Calculated properties

With GW (G₀W₀@LDA), we obtain for ScAlN2 [#156] a calculated minimum direct energy gap of 4.464 eV.
With DFT-PBE, we obtain for Pb8Cd2S5Te5 [#8] (-1% [100] uniaxial strain) a strain-induced change in total energy of 0.557 meV per atom and a uniaxial stress (+ tensile, − compressive) of -0.537 GPa.
With AM05, we obtain for hcp Co [#194] (remark: without LO-TO splitting) a highest phonon wavenumber at q = 0 (without LO–TO splitting) of 273 1/cm.
With DFT-r2SCAN, we obtain for LuYZrTa [Pmm2] (-2.25% biaxial strain in the (001) plane, other dimensions held) a D(E) averaged from about 0.2 eV below to about 0.2 eV above EF of 0.967 states/eV per atom, a mean Fermi speed of 2.666 10⁵ m/s, a strain-induced change in total energy of 16.14 meV per atom and an average in-plane stress (σxx + σyy)/2 (tensile > 0) of -4.499 GPa.
With PET-OMat-S (machine-learned potential), we obtain for zinc-blende BeSe a Voigt–Reuss–Hill shear modulus of 53.21 GPa, a VRH-averaged elastic modulus E of 128.8 GPa, a C11 of 126.0 GPa, a C12 of 48.32 GPa, a C44 of 65.70 GPa and a VRH Poisson's ratio of 0.211.
With PET-OMAD-S (machine-learned potential), we obtain for AlB2-type MgB2 [#191] (+3% [1-100] uniaxial strain) a lowest q = 0 optical phonon frequency ν_opt (minus sign if imaginary) of 308.0 1/cm.
Calculations on a sheet of BiSbTe3 with WC yield an EA of 4.51 eV.
With MACE-MPA-0 (machine-learned potential), we obtain for PbLa2HfO6 [#14] a Voigt–Reuss–Hill shear modulus of 46.07 GPa, a VRH-averaged elastic modulus E of 122.1 GPa, a VRH Poisson's ratio of 0.325, a polycrystalline P-wave velocity of 4.746 km/s, a transverse acoustic velocity vT in polycrystalline form of 2.417 km/s and a ΘD (elastic) of 320.1 K.
With MACE-MPA-0 (machine-learned potential), we obtain for Sn2SiGeO8 [#47] a Voigt–Reuss–Hill shear modulus of 97.47 GPa, a VRH-averaged elastic modulus E of 250.3 GPa, a maximum zone-centre vibrational frequency of the computational cell of 834.2 1/cm, a ΔE vs. Imm2 order of 15.17 meV per atom, a VRH Poisson's ratio of 0.284 and a polycrystalline P-wave velocity of 7.341 km/s.
Calculations on Al3P2As [#156] with DFT-PBEsol yield a calculated minimum direct energy gap of 2.346 eV.
Calculations on Rb2FeSi2O6 [#20] with PBE+U yield a magnetic moment of 0.36 μ_B/atom.
Calculations on B1 ZrC with DFT (LDA) yield a D(E) averaged from about 0.2 eV below to about 0.2 eV above EF of 0.151 states/eV per atom and a mean Fermi speed of 5.630 10⁵ m/s.
Calculations on Al2NP [#164] with PET-OMat-S (machine-learned potential) yield a ΔHf of -0.28 eV per atom.
Calculations on fluorite-type SiO2 [#225] with TPSS (remark: doubtful: it includes the strain energy of another functional's geometry) yield a ΔHf of -1.68 eV per atom. Measurements on SiO2 (α-quartz, P3121) find a formation enthalpy of -911 kJ/mol (298 K).
Calculations on Os [#194] with DFT (LDA) yield a D(E) averaged from about 0.2 eV below to about 0.2 eV above EF of 0.568 states/eV per atom and a mean Fermi speed of 8.092 10⁵ m/s.
Calculations on Pb2CGe [#160] with PET-OMat-S (machine-learned potential) yield a bulk modulus K of 47 GPa.
With DFT-PBEsol, we obtain for LaYAl2O6 [#121] (ε_biax = -3.6% in the (001) plane) a length of lattice vector a of 5.073 angstrom, a c of 7.766 angstrom, a calculated density of 6.278 g/cc, a mean NN distance of 1.971 angstrom, a smallest first-neighbour distance of lanthanum of 2.488 angstrom and a longest La bond length in the first coordination shell of 2.845 angstrom.
With DFT (LDA), we obtain for Pt3Pd4NiSi8 [#6] (under an applied pressure of 12 GPa) a longest Ni bond length in the first coordination shell of 2.415 angstrom and a volume strain εV of -5.364 %.
With DFT-PBEsol, we obtain for 15R-ZnS [R3m] a hole eff. mass (directional harmonic avg.) of 0.388 m0. Measurements on ZnS (phase not stated) find a hole mass of 0.58 m_e (300 K, zincblende and wurtzite not distinguished).
With HSE03, we obtain for NbInS2 [P-6m2] a calculated VBM–CBM gap of 0.00 eV.
Calculations on SnPt2S3Se3 [#156] (+0.75% [11-20] uniaxial strain) with r2SCAN+D3(BJ) yield a calculated minimum direct energy gap of 1.034 eV.
With r2SCAN+D3(BJ), we obtain for AlB6N7 [#42] a cell volume per atom of 9.4 Å3/atom.
With DFT (LDA), we obtain for ZnMnSeTe [#166] a cell volume per atom of 19.0 Å3/atom.
With DFT-PBEsol, we obtain for InAlPSb [#156] (+2.25% biaxial strain in (11-20), no Poisson relaxation) (remark: without LO-TO splitting) a highest phonon wavenumber at q = 0 (without LO–TO splitting) of 379 1/cm.
With DFT-PBE, we obtain for LaRu3Si2 [#191] a D(E) averaged from about 0.2 eV below to about 0.2 eV above EF of 0.922 states/eV per atom.
Calculations on tetragonal zircon BiVO4 [#141] (-2.4% [110] uniaxial strain) with DFT (LDA) yield a calculated minimum direct energy gap of 2.444 eV.
With SCC-DFTB (tight binding), we obtain for lonsdaleite (C) [P63/mmc] (-2% biaxial strain in the (0001) plane) a calculated minimum direct energy gap of 6.722 eV. In experiments on unstrained C (diamond, Fd-3m), the smallest direct gap is 7.3 eV (Γ25'v to Γ15c).
With rSCAN, we obtain for Ga2AsP [P3m1] a calculated minimum direct energy gap of 1.355 eV. In the lab, GaP0.5As0.5 (alloy, F-43m) shows a smallest direct gap of 2.04 eV (polycrystal, 1e+17 carriers per cm³, 300 K, electroreflectance).
Calculations on Sn4S2TeSe [#6] with DFT (LDA) (remark: doubtful: the k-points may have missed a band edge, or a crossing of bands) yield a conduction-band effective mass of 0.35 m0.
Calculations on CdSnS2 [#160] (-1.5% [1-100] uniaxial strain) with PBE+D3(BJ) (remark: doubtful) yield an average high-frequency dielectric constant of 9.297 and a direction-averaged n(0) of 3.049.
Calculations on CoNi3Si8 [#166] (+1% biaxial strain in (0001), no Poisson relaxation) with DFT-PBE yield a D(E) averaged from about 0.4 eV below to about 0.4 eV above EF of 0.242 states/eV per atom, a strain-induced change in total energy of 2.729 meV per atom and an average in-plane stress (σxx + σyy)/2 (tensile > 0) of 3.397 GPa.
Calculations on GaBNSb [#156] (shear strain of +3.6% between the [11-20] and [1-100] directions) with DFT-PBEsol yield a D(E) averaged from about 0.2 eV below to about 0.2 eV above EF of 0.145 states/eV per atom, a strain-induced change in total energy of 4.536 meV per atom and a σ_shear of 2.500 GPa.